DFT results

According to r2SCAN+rVV10, the etch step (*Si)Si(OH)3 + HF(g) → *SiH + SiF(OH)3(g) (HF breaking the last Si-Si back bond) on Si(111), with one H on each top Si atom (1.15 nm² cell) (remark: its k-points omit Γ, so the gap may be too wide) has a slab HOMO energy vs. vacuum before the reaction step of -5.01 eV, a vacuum-referenced lowest unoccupied eigenvalue of the slab prior to the step of -3.58 eV and a highest occupied eigenvalue of the reacted slab, referenced to the vacuum level, with no gas-phase products present of -5.05 eV.